Crystal  Space group  Case  Theory  Remark  Work function [eV]
Hf2S3  R-3  (11-20) face, t_film = 12.1 Å  r2SCAN+SOC  -  4.37
Ca3MnGa3Ge2  -  (10-10) film, about 12 Å thick (on the ordered crystal's own axes), with Sr for the outermost Ca  HSE06  -  2.39
CuGa2Te4  -  (101) film, about 10 Å thick (on the ordered crystal's own axes), with Se for the outermost Te  HSE06  -  5.73
Pd2IrLa3Mg3  P-62m  (10-10) face, t_film = 6.5 Å  v2-sregTM  -  2.97
Ni3Sr2  P-3m1  (10-10) face, t_film = 10.5 Å  r2SCAN  doubtful: the cells may be in different spin or electronic states, so their differences needn't come from the stated change  2.88
La4As2TeS  Imma  (110) surface, 9.2 Å film  r2SCAN  -  2.75
Ti3GaAl2  -  (100) film, about 8 Å thick ({112} on the underlying tetragonal axes), with Ge for the outermost Al  WC+SOC  -  3.94
Tl3Yb  -  (111) film, ≈8 Å thick, Tl → Pt substitution at the outermost Tl sites  HSE06  doubtful  3.86
NiSe2  P-3m1  sheet, 5L  TASK  -  5.06
BiSc5  Cmmm  (100) face, t_film = 8.9 Å  GAM  -  3.09
Nb2CSb  R-3m  (11-20) surface, 11.4 Å film  PBEsol  -  4.04
Ta3Mo5  I4mm  (100) surface, 6.7 Å film  HSE06  -  4.72
Al2Rh2Sr  P4/nmm  (100) face, t_film = 6.5 Å  r2SCAN  -  3.72
BiSnIn  P3m1  (11-20) face, t_film = 3.4 Å  r2SCAN+SOC  -  4.11
AlZr2Si2  Immm  (100) face, t_film = 7.7 Å  PBEsol  -  4.23
ZnCa3Sr  Cm  (010) face, t_film = 6.2 Å  AM05  -  1.38
Co4Rh  R-3m  (10-11) face, t_film = 4.4 Å  optB88-vdW  -  4.51
Ti4SiC2S  P-6m2  (11-20) surface, 4.6 Å film  LDA  -  3.96
Y4AuAl3  P4/mmm  (110) surface, 5.0 Å film  HSE06  -  3.16
Al2CoY  Cmcm  (001) face, t_film = 10.5 Å  r2SCAN+rVV10+SOC  -  4.08
AlGaSc  Pnma  (001) face, t_film = 7.9 Å  PBEsol  -  3.39
Al4CuIr3  P4/mmm  (110) face, t_film = 4.2 Å  PBEsol  -  4.98
La2CaP  -  (11-20) film, about 8 Å thick, orientation given in the ordered crystal's axes, with magnesium in place of the outermost calcium  HSE12s+SOC  doubtful: this k-mesh is coarse for a metal  2.75
Zn6AuPt2  C2/m  (100) face, t_film = 8.1 Å  BEEF-vdW  -  4.62
AuPd2Ca3  P4/mmm  (110) face, t_film = 9.9 Å  LDA  -  3.20
NiNaO2  Pmmn  (010) face, t_film = 11.3 Å  optB88-vdW  -  3.96
PtGaGe  F-43m  (110) surface, 10.5 Å film  optB86b-vdW  -  4.86
WCuAl  P3112  (0001) surface, 6.4 Å film  PBEsol  -  4.60
AlIr2Mg2  Immm  (010) face, t_film = 11.1 Å  WC  -  3.96
Ru2GdB2  Fddd  (010) face, t_film = 8.9 Å  LDA+U  -  4.41
Ag2ClF2  Fddd  (001) face, t_film = 7.1 Å  r2SCAN+D3(BJ)-ATM  -  6.58
SrIrSi  P213  (001) surface, 9.7 Å film  PBEsol  -  2.15